Al3Ga3N2P3As [Cm] | DFT-PBEsol | formation energy -0.46 eV/atom
NiAl5 [P-3m1], (10-10)-oriented surface, 9.8 Å slab | DFT-r2SCAN | γ_surf 1.13 J m-2
Nb5Mo4Cu [P4/mmm], (101)-oriented surface, 9.4 Å slab | DFT-HSE06 | workfunction 3.53 eV
BaPdAgZn, slab model of the (11-20) surface, approximately 9 Å thick | DFT-PBEsol | calculated electronic band gap 0.00 eV
Zr2Pd4ZnAl [P-3m1], (10-10)-oriented surface, 7.4 Å slab | DFT-r2SCAN | workfunction 3.86 eV
Fe5Co [P2/m] | EAM (force field) | K_0 177 GPa
Gd2O2Te [I4/mmm], (101) surface, 11.2 Å film | PBEsol+SOC | γ_surf 0.96 J m-2
RuAgO4 [C2/c], manganese substitutional on ruthenium (Mn_Ru), site fraction 1/4 | DFT-PBEsol | substitution energy -2.30 eV
LuSF [R-3m] | DFT-HSE06 | calculated electronic band gap 3.41 eV
SrBeSbH [P3m1], (11-20)-oriented surface, 12.6 Å slab | DFT-HSE06 | calculated electronic band gap 1.71 eV
L12 TiPd3, vanadium substitutional on titanium, site fraction 1/8 | MACE-MPA-0 (machine-learned potential) | substitution energy 1.58 eV
Pb3S2Se [Immm], (100)-oriented surface, 4.2 Å slab | HSEsol+SOC | calculated direct gap E_g,dir 2.086 eV